At the r2SCAN level, an As dangling bond (backed by one As, one Ga and one In) with added SH near the interface of Al<sub>2</sub>O<sub>3</sub> on As-terminated In<sub>0.5</sub>Ga<sub>0.5</sub>As(001) (depth 1.3 Å in In<sub>0.5</sub>Ga<sub>0.5</sub>As from interface 2, between its lower As-terminated (001) face and Al<sub>2</sub>O<sub>3</sub>) (remark: one site in one model; the site was built around H, so may be tight; a lower structure may be missing; the passivant also bonds to other atoms; a nearby site is lower; a lower state of another sort isn't counted; not checked against measurements) shows a binding energy (positive if bound) relative to a free SH radical (Fermi level at the VBM of In0.5Ga0.5As) of 1.86 eV, a binding energy (positive if bound) relative to a free SH radical (Fermi level at mid-gap of In0.5Ga0.5As) of 1.76 eV and a binding energy (positive if bound) relative to a free SH radical (Fermi level at the CBM of In0.5Ga0.5As) of 1.67 eV.